Calculated properties

compound & space group & method & result \\
\hline
KPt2S3 & R-3m, No. 166 & DFT (r2SCAN) & B0 37 GPa \\
Ba5Si2Te & I4/mcm & DFT (r2SCAN) & DOS at the Fermi level (SOC included) 0.62 per eV per atom \\
TiVCP & P-3m1, No. 164 & DFT (r2SCAN) & 400–700 nm absorption cross section per volume of a sphere in water in the small-particle limit 14 μm²/μm³; 700–1350 nm absorption cross section per volume of a sphere in water in the small-particle limit 4.8 μm²/μm³ \\
C4H2BrIN2 & Pnma, No. 62 & r2SCAN+rVV10 & number of 5p electrons per iodine atom in filled states 4.9; DOS-weighted average of E − E_VBM over occupied I 5p states -1.41 eV; number of 4p electrons per bromine atom in filled states 5.0; DOS-weighted average of E − E_VBM over occupied Br 4p states -2.51 eV \\